Formula, System, Functional, Remark, ¹³⁹La isotropic hyperfine coupling constant [MHz], ¹³⁹La dipolar hyperfine term A_dip (A∥ = A_iso + 2A_dip) [MHz]
hexagonal La2O3, "zirconium-vacancy pair (Zr_La–V_O), charge +2, spin 1/2, on the O site with 4 La at a mean 2.39 Å, about C3v symmetry, nucleus: La with 7 O at 2.35 to 2.79 Å, 3.72 Å from the atom with the most spin", PBEsol on HSE06 geometries, "hardly checked against measurements for such a metal; the orbital term is left out, and may be large; the isotropic part lacks core polarization", 46.0, 3.57